Simulation summary

We ran TASK on interstitial Na near the Si(001)/Si4O5N2 interface (1.4 Å into the amorphous Si4O5N2 from interface 2, bonded to 6 O at charge +1) (remark: one site in one model; shallow levels aren't counted) and found that its thermodynamically stable charge state across the entire band gap of Si is 1 e.

When the band of the symmetric C-H stretch of CH3 bonded to C (2 modes per cell) at the reacting site after the step Ru(dmbd)(CO)3 → Ru(dmbd)(CO)2* + CO* (dmbd = 2,3-dimethylbutadiene) on bare molybdenum (110) substrate (slab model with a cell area of 1.1 nm²) is calculated with r2SCAN+rVV10 (remark: such values missed their lab check in r2SCAN+rVV10; the product may have lower forms), the harmonic freq. (intensity-weighted avg.) is 3012 cm-1, the ν_anh (Morse estimate) is 2885 cm-1 and the harmonic frequency with H replaced by D is 2167 cm-1.

When HfO2:Sr,Ta (6.25 and 12.5 cat%, respectively) in the monoclinic P21/c phase (no applied stress, one SQS realization with cell contents Hf26Ta4Sr2O64) is calculated with LDA (remark: not checked against measurements), the total energy difference with respect to the polar Pca2_1 polymorph is -58.6 meV per formula unit.

We ran DD-PBE0 on HSE06 geometries on the strontium–nitrogen complex (Sr_Zr–N_O) in monoclinic zirconia (space group P21/c) (charge +2, spin 1/2, on the O site with 3 Zr at a mean 2.09 Å, about C1 symmetry, nucleus: Zr with 6 O at 2.07 to 2.20 Å and 1 N at 2.41 Å, 2.41 Å from the atom with the most spin) and found that its CQ(⁹¹Zr) is -46.5 MHz and its Voronoi atomic spin population ρ is -0.004 electrons.

We ran r²SCAN on the calcium–calcium complex (Ca_Al–Ca_Al) in w-aluminum nitride (global-minimum configuration found for each charge state) (remark: not checked against measurements) and found that its V_rel (q = 0) is 23.8 Å3, its biaxial strain coefficient of the formation energy, (001) plane, tensile strain positive, charge state q = 0 is -580 meV/%, its lowest slope of formation energy vs. tensile strain among defect orientations, uniaxial stress along [100], charge 0 is -217 meV/% and its rate of change of the formation energy with uniaxial-stress tensile strain along [100], q = 0, highest value over orientations is -196 meV/%.

When a C atom (in C5H5Mg; bonded to H, 2 C and Mg; one of 5 alike) of the adsorbed product of the step MgCp2 → Mg(C5H5)* + C5H5* on clean (100) surface of silicon with p(2×2) ordering of buckled dimers (at a coverage of 0.85/nm²) is calculated with HSE06 ΔSCF on r2SCAN+rVV10 geometries (remark: its lab check passed, but had no case like this; the product may have lower forms), the C 1s binding energy (referenced to the vacuum level of the adsorbate-free surface, calibrated to one measured line) is 289.13 eV.

We ran r2SCAN+rVV10 on the reaction Sr-O + NH3 → Sr-NH2 + H-O of one molecule with one Sr-O bond in amorphous SrTiO3 (at one 2.61 Å bond picked for a low product, with the attacked Sr bonded to 8 O, and the leaving O to 1 Ti and 3 Sr at angles of 87°, 104° and 159° to the bond, at the transition state) (remark: a learned potential made the glass; other bonds change too; the attacked bond doesn't fully break) and found that its atoms-in-molecules (AIM) charge on the Sr undergoing attack is 1.62 e, its Bader charge of the leaving oxygen is -1.32 e, its Bader charge q of the N from the incoming molecule is -1.40 e and its Bader charge of the transferred hydrogen is 0.52 e.

When a HfSSe/HfS2 van der Waals bilayer in AbC AbC stacking, upper HfSSe layer with S facing HfS2, Se facing vacuum and Hf in between (site letters run upward, cations lowercase and anions uppercase, layers constrained to equal in-plane lattice constants) is calculated with r2SCAN+rVV10 (remark: not checked against measurements), the zone-center VBM energy with the top-side vacuum level set to zero is -6.074 eV, the layer 1 contribution to the VBM (layers counted from the bottom) is 0.00 %, the layer 2 contribution to the VBM (layers counted from the bottom) is 100 %, the E_CBM at M w.r.t. the vacuum above the top surface is -5.127 eV, the layer 1 character of the conduction-band minimum (bottom layer = 1) is 81 % and the layer 2 character of the conduction-band minimum (bottom layer = 1) is 19 %.

When a Zn atom (bonded to 4 O; 3.36 Å from the defect) at an O vacancy (charge +2; the missing O was bonded to 2 Ga and 1 Zn; nearest metals Zn at 2.1 Å, Ga at 2.4 Å, Zn at 2.9 Å, Ga at 2.9 Å and In at 3.1 Å) in InGaZnO4 with an amorphous structure is calculated with r²SCAN (remark: not checked against measurements; a learned potential made the glass; without the cell's charged background, about 0.2 eV higher per unit of positive charge; with the core hole its sign may differ), the initial-state chemical shift of the Zn 1s binding energy from its mean in the defect-free film is 0.19 eV and the change in the atom's initial-state Zn 1s binding energy on introducing the defect is 0.04 eV.

When [VO(NO3)(H2O)4]⁺ in aqueous solution (distorted octahedral, doublet, ligand bound by 1 O; ligand, in any protonation state: nitrate) is calculated with B3LYP-D4/C-PCM with no outer waters, the O-H bond distance (most positive H) is 0.973 Å, the zero-point energy (ZPE) is 313.3 kJ/mol and the CN_V is 6.

We ran r2SCAN+rVV10 on r2SCAN geometries on the recoil ejection of H2O from the surface of mixed OH/H2O-terminated GaN(0001), 3:1 OH:H2O over the top Ga atoms (T = 0 K, supercell area 1.05 nm², outward normal recoil of the whole H2O species, with its O atom 0.52 Å deeper than the topmost atom and 1 O–Ga bond to the surface) (remark: not checked against measurements) and found that its energy cost of removing a neutral H2O group with both fragment and surface held rigid is 2.83 eV.

When fluorine in an interstitial position in zirconium disilicide (ZrSi2) (space group Cmcm) (lowest-energy site, F coordinated by 1 Si and 1 Zr, relative to gas-phase F2) is calculated with RPBE on rescaled r2SCAN geometries (remark: not checked against measurements), the E_sol (no ZPE) is -0.30 eV and the solution energy including r2SCAN zero-point energy is -0.26 eV.

We ran PBEsol on a single Al adatom on Al(111) under 1.5% biaxial compressive strain (remark: not checked against measurements) and found that its hopping barrier along the easiest diffusion direction is 0.026 eV.

We ran DD-PBE0 on HSE06 geometries on Al on Si's site next to Al on Si's site in HfSiO4 (space group I41/amd) (charge -1, spin 1/2, about Cs symmetry, nucleus: Hf with 8 O at 2.09 to 2.33 Å, 2.33 Å from the atom with the most spin) (remark: this charge is never the stable one) and found that its Voronoi atomic spin population ρ is -0.009 electrons.

We ran r²SCAN on oxygen vacancy in amorphous In–Sn–Zn–O (In:Sn:Zn = 1:1:1) (Fermi energy at EC, chemical potential set by ½O2) (remark: a learned potential made the glass; not checked against measurements; some of its traps are shallow in r2SCAN, and may ionise in a larger cell) and found that its σ(E_f) over sites, q = 0 is 0.39 eV.

We ran DD-PBE0 on HSE06 geometries on the yttrium–fluorine complex (Y_Ge–F_O) in α-quartz germanium dioxide (charge -1, spin 1/2, about C1 symmetry, nucleus: O with 2 Ge at 1.74 to 1.79 Å, 1.79 Å from the atom with the most spin) (remark: this charge is never the stable one) and found that its ¹⁷O A_iso is -93.5 MHz, its electron–nuclear dipolar coupling constant T for ¹⁷O (A∥ = A_iso + 2T) is -24.3 MHz, its CQ(¹⁷O) is -6.84 MHz and its Voronoi atomic spin population ρ is 0.144 electrons.

We ran RPBE//r2SCAN+rVV10 on the reaction O-Zr(MeCp)2(OMe)* + H2O → O-Zr(MeCp)2(OH)* + MeOH (co-reactant's ligand exchange; following O-H* + Zr(MeCp)2Me(OMe) → O-Zr(MeCp)2(OMe)* + CH4; the grafted Zr is bonded to one O of the surface) on α-cristobalite SiO2(101) with a single-silanol surface concentration of 4.9 × 10¹⁴ cm⁻² (computational cell spanning 1.63 nm^2) (remark: r2SCAN+rVV10 missed its lab check on barriers; a higher saddle may lie on the way) and found that its E(TS) − E(adsorbed reactants) is 0.83 eV, its relative energy of the TS (separated reactants = 0) is 0.66 eV and its ΔE‡_rev (adsorbed products → TS) is 1.08 eV.

We ran rev-vdW-DF2 on H atom transfer from adsorbed CH3CH(CH3)N to the Al-terminated Ni2Al3(10-11) surface, leaving CH3C(CH3)N* (remark: this method missed its lab check) and found that its barrier height from the adsorbed reactant to the transition state is 0.64 eV.

We ran optB88-vdW//rev-vdW-DF2 on HCOOH* decomposition to COOH* + H* over Ir(211) in the presence of coadsorbed ethylcyclopentadienyl (EtCp) at 1.6 nm⁻² (periodic surface cell of 1.82 square nanometres) (remark: the same calculation in rev-vdW-DF2 missed its lab check on clean surfaces' barriers) and found that its barrier height from the adsorbed reactant to the transition state is 0.37 eV and its reverse reaction barrier with respect to separately adsorbed products is 1.34 eV.

We ran HSE06-D3(BJ)//r2SCAN+rVV10 on the reaction ZrI* + F* + HI(g) → ZrI2* + HF(g) at a top Zr atom (originally bonded to 6 F) on amorphous ZrF4 model (in-plane supercell area: 1.39 nm2) (remark: not checked against measurements; one site of one small amorphous model) and found that its reaction energy of ligand uptake is 0.41 eV.

We ran HSE06 on Sn on Hf's site next to Ti on Hf's site in monoclinic HfO2 (space group P21/c) (charge +1, spin 1/2, about C1 symmetry, nucleus: Hf with 7 O at 2.03 to 2.23 Å, 2.23 Å from the atom with the most spin) (remark: hardly checked against measurements for such a metal; the isotropic part lacks core polarization) and found that its ¹⁷⁷Hf Fermi contact hyperfine interaction is -13.8 MHz and its dipolar ¹⁷⁷Hf hyperfine coupling constant T (A∥ = a_iso + 2T) is -0.67 MHz.

We ran HSE06 on Cr on In's site in InAl3P4 (space group P-43m) (an ordered alloy) (remark: this method missed its lab check on levels) and found that its PL band width W(300 K) for hole capture by the -1 state is 0.27 eV.

When anatase TiO2 (I41/amd) with Ta on 3.12% of the Ti sites (9.1×10²⁰ cm⁻³) (periodic array of neutral dopants, at the undoped r2SCAN lattice, no spin-orbit coupling) is calculated with TASK on r2SCAN geometries (remark: the same calculation in HSE06 missed its lab check), the calculated band gap change of the undoped host at the same electron concentration in a jellium background is 0.050 eV, the m*e,opt of the undoped host at matched carrier density with jellium compensation is 0.910 m₀ and the unscreened plasma frequency of the undoped host with the same number of electrons in a jellium background is 1.18 eV.

When the reaction PtCl2(CO)2* + Si* → PtCl(CO)2* + SiCl* on Si-terminated PtSi(011) (axes b < a < c) precovered with 15.8 Si per nm² (1.58 nm² cell) is calculated with harmonic transition-state theory on rev-vdW-DF2 (remark: this method missed its lab check on clean surfaces' barriers; the surface itself rearranges; an adsorbed state may be short-lived; the search may have missed a lower arrangement of the layer; a lower path, on which other bonds change too, may exist; the barrier may be too low, as DFT didn't follow the whole path; DFT didn't follow the whole path; may be too fast, as any rise to the separated fragments isn't counted; further bonds break past the saddle), the log10 of the forward rate coefficient in s⁻¹ per surface site at 200 °C, for unit coverages of the reactants is 1.8, the log10 of the forward rate coefficient in s⁻¹ per surface site at 300 °C, for unit coverages of the reactants is 3.8 and the log10 of the forward rate coefficient in s⁻¹ per surface site at 400 °C, for unit coverages of the reactants is 5.2.